DFT (r2SCAN) run on K₂AcPuO₆ in P2₁/c, monoclinic finished: volume per atom = 17.1 Å³ per atom
DFT (r2SCAN) run on LaSc₂Cu in P4/mmm, tetragonal finished: volume per atom = 23.7 Å³ per atom
DFT (r2SCAN) run on RaEuHfSnO₆ in F4̄3m, cubic finished: volume per atom = 14.2 Å³ per atom
r2SCAN+rVV10 run on Y₄Te₂SeS₄ in C2/m, monoclinic finished: volume per atom = 26.5 Å³ per atom
r2SCAN+rVV10 run on K₃AlBi₂ in Ibam, orthorhombic finished: volume per atom = 39.1 Å³ per atom
DFT (r2SCAN) run on Sr₂Cu₃GaSn₄ in P4̄m2, tetragonal finished: volume per atom = 22.7 Å³ per atom
DFT (r2SCAN) run on Ba₂Au₃Zn₄Ga in P4̄m2, tetragonal finished: volume per atom = 22.5 Å³ per atom
DFT (r2SCAN) run on HoMgSn in I4/mmm, tetragonal finished: volume per atom = 25.1 Å³ per atom
DFT (r2SCAN) run on Zr₂Cu₅Al in Pbam, orthorhombic finished: volume per atom = 14.7 Å³ per atom
DFT (r2SCAN) run on CsK₂PdF₆ in P2₁/c, monoclinic finished: volume per atom = 19.1 Å³ per atom
DFT (r2SCAN) run on Sc₂CoNiAl₄ in Amm2, orthorhombic finished: volume per atom = 15.7 Å³ per atom
DFT (r2SCAN) run on La4FeSn in P-1 finished: volume per atom = 31.4 Å³ per atom
DFT (r2SCAN) run on WMoCo₂P₄ in P6̄m2, hexagonal finished: volume per atom = 13.1 Å³ per atom
DFT (r2SCAN) run on Pd₄Cu₃As in I4/mmm, tetragonal finished: volume per atom = 13.7 Å³ per atom
r2SCAN+U run on MgTiW(PO₄)₃ in Cc, monoclinic finished: volume per atom = 12.6 Å³ per atom
DFT (r2SCAN) run on Sc₄HfGa₅ in P4/mmm, tetragonal finished: volume per atom = 18.4 Å³ per atom